Compound; Space group; System; Method; Longest distance from Nb to its first shell of neighbours [Å]; Change in volume [%]
NbW4Mo; C2/m; at 6 GPa; r2SCAN meta-GGA; 2.753; -1.991